Simulation summary

La2CoPt3Ge4 (P-4m2) (no spin) was studied in DFT (PBEsol), where its electronic density of states near the Fermi level (within about 0.4 eV) equals 0.640 states/eV per atom and its ΔE vs. the FM-initialized calculation equals 93.10 meV per Co atom.
Within hybrid DFT (HSE06), Sc2GeO4 (Fd-3m) (at 4 GPa) is found to have a lattice parameter along the a axis of 8.955 Å, a mass density of 4.191 g/cm^3, a mean nearest-neighbour distance of 2.122 Å, a minimum first-shell distance around Sc of 2.115 Å, a maximum first-shell bond length around scandium of 2.115 Å and a ΔV/V of -2.609 %.
the Li-Ta-Pt compound LiTaPt<sub>2</sub> (P4/mmm) was studied in WC, where its electronic density of states near the Fermi level (within about 0.2 eV) equals 0.535 states/eV per atom.
the V-Re compound VRe<sub>8</sub> (I4/mmm) was studied in DFT (PBEsol) (remark: without LO-TO splitting), where its top zone-centre optical mode equals 242 cm^-1.
K<sub>2</sub>LiGaF<sub>6</sub> (potassium lithium gallium fluoride) (Fm-3m) (P = 5 GPa) was studied in vdW-DF3-opt2, where its cell volume per atom equals 11.7 Å^3/atom.
Within DFT (PBEsol), Sc<sub>2</sub>CoGaGe (scandium cobalt gallium germanide) (C2/m) (-1.5% [100] uniaxial strain) is found to have an electronic density of states near the Fermi level (within about 0.2 eV) of 0.673 states/eV per atom, an E<sub>strain</sub> of 1.681 meV/atom and a uniaxial stress (tension positive) of -2.204 GPa.
PbGeSeO<sub>6</sub> (P312) was studied in DFT (PBEsol), where its hole eff. mass (directional harmonic avg.) equals 0.598 m₀, its G<sub>Hill</sub> equals 55.16 GPa, its Hill-averaged Young's modulus equals 143.4 GPa, its elastic tensor component C<sub>11</sub> equals 255.5 GPa and its elastic tensor component C<sub>12</sub> equals 111.1 GPa.
Within CHGNet 0.3.0 (machine-learned potential), the Cr-Co-Sn compound Cr<sub>2</sub>Co<sub>3</sub>Sn<sub>2</sub> (R3m) (-1% biaxial strain parallel to (0001)) is found to have a cell volume per atom of 14.5 Å^3/atom.
Sn2Si5C (P3m1) was studied in DFT (r2SCAN), where its electronic density of states near the Fermi level (within about 0.2 eV) equals 0.232 states/eV per atom.
Pb2CdSnTe4 (R3m) (-0.5% uniaxial strain along [0001]) was studied in hybrid DFT (HSE06), where its lattice parameter along the a axis equals 4.516 Å, its lattice parameter c equals 43.65 Å, its mass density equals 7.469 g/cm^3 and its avg. transverse strain ε<sub>T</sub> equals 0.165 %.
Within SCAN, Na8SF6 (R-3) (remark: doubtful: it includes the strain energy of another functional's geometry) is found to have a ΔE<sub>f</sub> of -2.52 eV/atom.
Within optB88-vdW, Nb<sub>2</sub>WMoSe<sub>8</sub> (niobium tungsten molybdenum selenide) (Pmm2) (+0.75% [100] uniaxial strain) is found to have a cell volume per atom of 22.4 Å^3/atom.
Cs<sub>2</sub>Mg<sub>2</sub>Zn<sub>6</sub>As<sub>3</sub>P<sub>3</sub> (Fmm2) (ordered Fmm2 structure with 57% unlike-atom pairs) was studied in WC (remark: doubtful: it includes the strain energy of another functional's geometry), where its ΔE<sub>f</sub> equals -0.38 eV/atom.
rhombohedral S (R-3) (-1.5% biaxial strain in the (11-20) plane) was studied in HSE06+D3, where its mass density equals 2.097 g/cm^3, its mean nearest-neighbour distance equals 2.043 Å, its minimum first-shell distance around S equals 2.043 Å and its maximum first-shell bond length around sulfur equals 2.045 Å. In experiments on unstrained S (epsilon rhombohedral (S6 rings), R-3), the density is 2.14 g/cm³.
Within SevenNet-l3i5 (machine-learned potential), CaRhO3 (Cmcm) is found to have a ΔE<sub>f</sub> of -1.69 eV/atom.
Within HSE06+D3, Hf<sub>4</sub>SnS<sub>3</sub>Se<sub>7</sub> (P3m1) (+1.6% [1-100] uniaxial strain) is found to have a lattice parameter along the a axis of 3.753 Å, a lattice parameter c of 31.22 Å, a mass density of 6.522 g/cm^3, a mean nearest-neighbour distance of 2.617 Å, a minimum first-shell distance around S of 2.542 Å and a maximum first-shell bond length around sulfur of 2.605 Å.